| formula | case | method | remark | static dielectric constant in the c-plane, strain-clamped | static dielectric constant along c at fixed strain |
|---|---|---|---|---|---|
| wurtzite AlN with 16.7% Sc on the cation sublattice | (0001) film, -1% epitaxial strain, one Al40Sc8N48 SQS supercell | r²SCAN+rVV10 | not checked against measurements | 8.49 | 10.51 |
| wurtzite Al0.83Sc0.17N with 8.33% Lu on the cation sublattice | cell and ions relaxed to zero stress, single Al36Sc8Lu4N48 SQS cell | DFT (r2SCAN) | - | 9.05 | 11.85 |
| wurtzite ZnO with 8.33% Ca on the cation sublattice | (0001) film, +2% epitaxial strain, one Zn44Ca4O48 SQS supercell | DFT (r2SCAN) | not checked against measurements | 9.08 | 10.54 |
| wurtzite Al0.67Sc0.33N with 8.33% La on the cation sublattice | cell and ions relaxed to zero stress, single Al28Sc16La4N48 SQS cell | DFT (LDA) | - | 11.76 | 16.01 |
| wurtzite AlN with 16.7% La on the cation sublattice | (0001) film, +3% epitaxial strain, one Al40La8N48 SQS supercell | r²SCAN+rVV10 | not checked against measurements | 11.97 | 13.62 |
| gallium- and lanthanum-codoped wurtzite AlN, with 16.7% and 16.7% of cation sites occupied, respectively | cell and ions relaxed to zero stress, single Al32Ga8La8N48 SQS cell | r²SCAN+rVV10 | - | 11.86 | 13.53 |
| magnesium- and tungsten-codoped wurtzite AlN, with 6.25% and 2.08% of cation sites occupied, respectively | cell and ions relaxed to zero stress, single Al44Mg3WN48 SQS cell | DFT-PBEsol | - | 8.66 | 10.66 |
| wurtzite ZnO with 33.3% Mg on the cation sublattice | (0001) film, -3% epitaxial strain, one Zn32Mg16O48 SQS supercell | DFT (LDA) | not checked against measurements | 7.31 | 7.83 |